According to r2SCAN+rVV10, Ca6N2Te3 in R-3c, No. 167 has a bulk modulus of 52 GPa.
At the r2SCAN+rVV10 level, C16H10CuF6N2O2 in P-1, No. 2 shows a N 2p electron count per atom (filled states) of 3.7, a normalized first moment of the occupied N 2p projected density of states about the VBM of -5.40 eV, a H 1s electron count per atom (filled states) of 0.7, a normalized first moment of the occupied H 1s projected density of states about the VBM of -6.52 eV, a Cu 3d electron count per atom (filled states) of 9.3 and a normalized first moment of the occupied Cu 3d projected density of states about the VBM of -2.46 eV.
At the DFT-r2SCAN level, Ta6MnIn in Pm-3, No. 200 shows a bare Drude plasma energy of 3.27 eV, a lowest plasmon energy of 19.92 eV, a −ε1/ε2 at 633 nm of 0.25, a solar energy absorption of an opaque layer of 36 %, a visible light transmittance of a 10 nm film of 18 % and a mean ε2 over 800–2500 nm (interband only, no Drude term) of 58.
At the DFT-HSE06 level, Cs3CaF7 in Cm, No. 8 shows a largest magnitude of the magnetisation integrated over one F-centred atomic sphere of 0.49 μ_B.
According to DFT-r2SCAN, Y2Zn3Al in Fmmm, No. 69 has a DOS at EF of 0.53 per eV per atom.
At the r2SCAN+rVV10 level, ZnIn2Bi in P4/mmm, No. 123 shows a formation enthalpy of 0.1 eV atom⁻¹.
At the DFT-HSE06 level, TiV5(PO4)6 in P1 shows a computed minimum direct energy gap of 0.60 eV.
According to r2SCAN+rVV10, I2BrCl in Cmc21 has a Cl quadrupolar coupling magnitude of 66.4 MHz and a highest ν_NQR(Cl) of 33.2 MHz.
At the DFT-r2SCAN level, PdZn in C2/m shows a Pd 4d electron count per atom (filled states) of 9.6, a barycentre of the filled part of the Pd 4d band referenced to the Fermi energy of -3.07 eV, a Zn 3d electron count per atom (filled states) of 10 and a barycentre of the filled part of the Zn 3d band referenced to the Fermi energy of -7.39 eV.
According to DFT-r2SCAN, double perovskite Ba2YTaO6 in Fm-3m, No. 225 has a barium electric field gradient (Vzz) of 0.00 ×10²¹ V/m², an yttrium electric field gradient (Vzz) of 0.00 ×10²¹ V/m², a tantalum electric field gradient (Vzz) of 0.00 ×10²¹ V/m², an oxygen electric field gradient (Vzz) of -0.89 ×10²¹ V/m², an asymmetry parameter η of the O EFG tensor of 0.00 and an O quadrupolar coupling magnitude of 0.550 MHz.
At the DFT-r2SCAN level, ordered Zr0.5Ti0.5O2 in P2_12_12, No. 18 shows a hole eff. mass (a direction) of 2.0 m₀, a hole effective mass along b of 3.5 m₀ and a hole effective mass along the c axis of 5.6 m₀.
At the DFT-HSE06 level, Y4AuN3 in P63/mmc shows a largest magnitude of the magnetisation integrated over one Au-centred atomic sphere of 0.11 μ_B.
According to DFT-r2SCAN, MoSi2 in Pnma, No. 62 has a mean atoms-in-molecules (AIM) charge on Mo of 0.25 e and a mean atoms-in-molecules (AIM) charge on Si of -0.13 e.
At the DFT-r2SCAN level, ordered Hf0.25Ti0.75Si in Pm, No. 6 shows an ωp of 2.46 eV, a root-mean-square Fermi velocity of 3.93 ×10⁵ m/s, a bulk resistivity × electron mean free path of 32.8 ×10⁻¹⁶ Ω m², a plasma frequency along the direction where it is lowest of 2.42 eV, an ωp,max of 2.51 eV and a ρλ product along the best axis of 30.7 ×10⁻¹⁶ Ω m².
At the DFT-r2SCAN level, TbPtAl in Pnma shows a formation enthalpy of -1.3 eV atom⁻¹.
According to DFT-r2SCAN, TaMo2B4 in Immm has an orbital-resolved DOS at EF for Ta 5d (eV⁻¹ per Ta atom) of 0.37, an orbital-resolved DOS at EF for Mo 4d (eV⁻¹ per Mo atom) of 0.78 and an orbital-resolved DOS at EF for B 2p (eV⁻¹ per B atom) of 0.081.